Simulation summary

Compound & Symmetry & System & Functional & Remark & Result \\
\hline
indium gallium zinc oxide & #10 & complex formed by O-site N and Zn-site Al, Ga and Zn ordered in rows, charge +1, spin 1/2, on the O site with 2 Ga and 2 Zn at a mean 2.03 Å, about Cs symmetry, nucleus: O with 2 Ga at 1.89 to 2.17 Å and 2 Zn at 1.96 to 1.99 Å, 2.81 Å from the atom with the most spin, mean of 2 alike & DD-PBE0 on HSE06 geometries & the sign means little, as η is near 1 & ¹⁷O quadrupolar coupling constant C$_Q$ 2.51 MHz \\
bixbyite diindium trioxide & - & In-site Mn, charge 0, spin 2, on the In site with 6 O at a mean 2.19 Å, about C2 symmetry, nucleus: O with 3 In at 2.10 to 2.18 Å and 1 Mn at 2.30 Å, 2.3 Å from the atom with the most spin, mean of 2 alike & r2SCAN on HSE06 geometries & - & ¹⁷O quadrupolar coupling constant C$_Q$ -1.55 MHz; site spin magnetisation (Voronoi-cell integration) 0.064 electrons \\